At the DFT (r2SCAN) level, ordered In0.5Ga0.5As [Pmn21] shows an average volume per atom of 25.5 Å^3/atom.
According to PET-MAD-S 1.6 (machine-learned potential), LiCu4PSb2 [P4/mmm] has an E_f of -0.03 eV/atom.
According to DFT-LDA, BiSb [R3m] has an E_f of 0.00 eV/atom.
At the DFT (PBEsol) level, AgNiAsCl [R3m] (-1.5% isotropic strain within the (0001) plane) shows a N(E) within ~0.2 eV of E_F of 0.629 states/eV per atom, a Fermi velocity averaged over the Fermi surface of 2.949 10⁵ m/s, an E_strain of 2.442 meV per atom and a ⟨σ_∥⟩ (tension positive) of -1.456 GPa.